First-principles data

Calculations on WBO3 (C2/c) with r²SCAN yield a modulus of rigidity (G) of 193 GPa and a modulus of elasticity of 477 GPa.